PBEsol ΔSCF on r2SCAN+rVV10 geometries predicts that a Cl atom (bonded to Mo; Cl-Mo 2.27 Å) of intact adsorbed MoOCl4 on H/Si(100)-(2×1) (1 ML, one H per dimer atom) (coverage 0.85 per nm²) (remark: not checked against measurements; partly dissociated, with a bond stretched by over 18%; at best metastable, as a reacted form is lower; a bond of the surface opens) has a core-level Cl 2p3/2 binding-energy shift (relative to Cl bonded to Mo in gaseous MoOCl4) of -2.74 eV.
LAK with a full core hole on r2SCAN geometries gives an O atom (neighbours Zn at 1.98 Å (which has 4 O), In at 2.08 Å (5 O), In at 2.15 Å (6 O)) in amorphous indium zinc oxide with an atomic In:Zn ratio of 5:1 (defect-free, quenched sample 3, 1 eV broadening, energy scale calibrated to ZnO's measured peak) (remark: such values missed their lab check; a learned potential made the glass) an onset of the O K-edge absorption (where the cross-section reaches 0.25 Mb) of 531.22 eV, a centroid of the O K-edge absorption (over 528 to 548 eV) of 538.29 eV, a peak energy of the O K-edge absorption (1st of 3 peaks) of 533.4 eV, a peak energy of the O K-edge absorption (2nd of 3 peaks) of 536.8 eV and a peak energy of the O K-edge absorption (3rd of 3 peaks) of 545.6 eV.